DFT results

With ωB97M(2)//PBE0-D3(BJ), we obtain for the gas-phase reaction Zn(OEt)2 → Zn(OEt) + OEt (remark: not checked against measurements) a DH_298 (bond dissociation enthalpy) of 353.5 kJ/mol.